Computed values

Crystal & Space group & System & Theory & Remark & Result \\
\hline
two-layer pseudowollastonite (monocalcium silicate) & - & missing O atom (v_O), Wyckoff position 8f (0.23, 0.4, 0.39), at the chemical potential limit most favorable to the defect & r²SCAN with HSE06 band edges & further charges may be stable & E_f(q = +2, E_F = E_VBM) -4.39 eV \\
Tm4O4(BO3)Cl & P21/c, monoclinic & N on the O site (N_O), at (0.27, 0.11, 0.96), Wyckoff 4e, for the growth condition that minimizes the defect's E_f & r²SCAN with HSE06 band edges & - & E_f(q = +2, E_F = E_VBM) 0.09 eV \\
MgZnSe2 & Pmn21, orthorhombic & native Mg interstitial (Mg_i), growth conditions giving the lowest defect formation energy & r²SCAN+rVV10 with HSE06 band edges & further charges may be stable & E_f(q = +1, E_F = E_VBM) 0.47 eV; E_f(q = 0, E_F = E_VBM) 2.30 eV; E_f(q = -1, E_F = E_VBM) 5.91 eV; E_f(q = -2, E_F = E_VBM) 9.19 eV \\
ilmenite-type zinc metatitanate & R-3, rhombohedral & Nb on the Ti site (Nb_Ti), growth conditions giving the lowest defect formation energy & r²SCAN with HSE06 band edges & - & E_f(q = +1, E_F = E_VBM) -3.25 eV; E_f(q = 0, E_F = E_VBM) 0.88 eV; E_f(q = -1, E_F = E_VBM) 5.13 eV \\
rutile titanium(IV) oxide & - & Re on the Ti site (Re_Ti), growth conditions giving the lowest defect formation energy & r²SCAN with HSE06 band edges & - & E_f(q = +3, E_F = E_VBM) -6.04 eV; E_f(q = +2, E_F = E_VBM) -4.11 eV; E_f(q = +1, E_F = E_VBM) -1.86 eV; E_f(q = 0, E_F = E_VBM) 0.46 eV; E_f(q = -1, E_F = E_VBM) 3.39 eV \\
barium metaniobate (BaNb2O6) & Pbam, orthorhombic & W on the Nb site (W_Nb), growth conditions giving the lowest defect formation energy & r²SCAN with HSE06 band edges & further charges may be stable & E_f(q = +1, E_F = E_VBM) -3.13 eV \\
orthorhombic disilver sulfate & Fddd, orthorhombic & Cd on the Ag site (Cd_Ag), growth conditions giving the lowest defect formation energy & r²SCAN with HSE06 band edges & further charges may be stable & E_f(q = +1, E_F = E_VBM) -0.41 eV \\
AgSnO(AsO4) & C2/c & Mn on Sn's site, in equilibrium with the phases into which the crystal would decompose & r²SCAN with HSE06 band edges & further charges may be stable & E_f(q = +1, E_F = E_VBM) 1.53 eV; E_f(q = 0, E_F = E_VBM) 0.63 eV \\
Sr2P6O17 & P21, monoclinic & Gd on the Sr site (Gd_Sr), 2a position (0.19, 0, 0.38), optimal growth conditions for forming this defect & r²SCAN with HSE06 band edges & - & E_f(q = +1, E_F = E_VBM) -2.69 eV; E_f(q = 0, E_F = E_VBM) 3.06 eV; E_f(q = -1, E_F = E_VBM) 7.22 eV \\
IGZO (ZnInGaO4) & R3m, rhombohedral & Re on the Zn site (Re_Zn), growth conditions giving the lowest defect formation energy & r²SCAN with HSE06 band edges & - & E_f(q = +4, E_F = E_VBM) -6.79 eV; E_f(q = +3, E_F = E_VBM) -5.54 eV; E_f(q = +2, E_F = E_VBM) -2.79 eV \\
Na4CdU3N8 & R-3m, rhombohedral & O on the N site (O_N), 18h site at (0.15, 0.85, 0.1), in equilibrium with the host's decomposition products & r²SCAN with HSE06 band edges & further charges may be stable & E_f(q = +1, E_F = E_VBM) -0.82 eV; E_f(q = 0, E_F = E_VBM) 0.44 eV \\
SrTe2F10 & C2/c, monoclinic & native F interstitial (F_i), growth conditions giving the lowest defect formation energy & r²SCAN+rVV10 with HSE06 band edges & - & E_f(q = +1, E_F = E_VBM) -0.73 eV \\
BaMoO3(SeO3) & P21/c, monoclinic & vanadium on the Mo site, growth conditions giving the lowest defect formation energy & r²SCAN with HSE06 band edges & - & E_f(q = +1, E_F = E_VBM) -0.66 eV; E_f(q = 0, E_F = E_VBM) 1.76 eV; E_f(q = -1, E_F = E_VBM) 3.07 eV \\
ZnO & F-43m & interstitial Zn, in the growth that favours it most & r²SCAN with HSE06 band edges & further charges may be stable & E_f(q = +2, E_F = E_VBM) -1.73 eV; E_f(q = +1, E_F = E_VBM) 0.55 eV \\
Hf3ZrO8 & P-1, triclinic & N on the O site (N_O), 2i site, fractional coordinates 0.05, 0.48, 0.62, growth regime where this defect forms most readily & r²SCAN with HSE06 band edges & - & E_f(q = +2, E_F = E_VBM) -0.06 eV; E_f(q = 0, E_F = E_VBM) 2.52 eV; E_f(q = -1, E_F = E_VBM) 3.99 eV \\
Ti3O3N2 & Cmcm & Cl on O's site, site 8f at 0 0.04 0.12, in equilibrium with the phases into which the crystal would decompose & r²SCAN with HSE06 band edges & further charges may be stable & E_f(q = +1, E_F = E_VBM) -0.26 eV \\
BaSn2O2(OH)2 & P21/m & H vacancy, site 2e at 0.7 0.25 0.78, in equilibrium with the phases into which the crystal would decompose & r²SCAN+rVV10 with HSE06 band edges & further charges may be stable & E_f(q = +1, E_F = E_VBM) 1.14 eV; E_f(q = 0, E_F = E_VBM) 1.73 eV; E_f(q = -1, E_F = E_VBM) 2.43 eV \\
Lu6WO12 & R-3, rhombohedral & W on the Lu site (W_Lu), growth conditions giving the lowest defect formation energy & r²SCAN with HSE06 band edges & further charges may be stable & E_f(q = +3, E_F = E_VBM) -7.90 eV; E_f(q = +2, E_F = E_VBM) -4.83 eV; E_f(q = +1, E_F = E_VBM) -1.46 eV \\
MgHg3S4 & P-43m, cubic & Mn on the Mg site (Mn_Mg), growth conditions giving the lowest defect formation energy & r²SCAN+rVV10 with HSE06 band edges & - & E_f(q = +3, E_F = E_VBM) -0.37 eV; E_f(q = +2, E_F = E_VBM) -0.45 eV; E_f(q = +1, E_F = E_VBM) -0.36 eV; E_f(q = 0, E_F = E_VBM) -0.07 eV \\
tribarium diarsenate (Ba3(AsO4)2) & R-3m, rhombohedral & native O interstitial (O_i), growth conditions giving the lowest defect formation energy & r²SCAN with HSE06 band edges & further charges may be stable & E_f(q = +2, E_F = E_VBM) 0.38 eV \\
Sm2CoScO6 & P21/c, monoclinic & missing O atom (v_O), at (0.33, 0.03, 0.24), Wyckoff 4e, for the growth condition that minimizes the defect's E_f & r²SCAN with HSE06 band edges & further charges may be stable & E_f(q = +2, E_F = E_VBM) -1.65 eV \\
Sr2Bi2O7 & Imma, orthorhombic & Cl on the O site (Cl_O), 8h site at (0, 0.09, 0.27), in equilibrium with the host's decomposition products & r²SCAN with HSE06 band edges & further charges may be stable & E_f(q = +1, E_F = E_VBM) 0.19 eV \\
Rb2Cd(SeO3)2 & R-3m & interstitial Rb, in the growth that favours it most & r²SCAN with HSE06 band edges & further charges may be stable & E_f(q = +1, E_F = E_VBM) -0.02 eV \\
BaAgSeF & P4/nmm & Ba on Ag's site, in the growth that favours it most & r²SCAN with HSE06 band edges & further charges may be stable & E_f(q = +1, E_F = E_VBM) 1.31 eV \\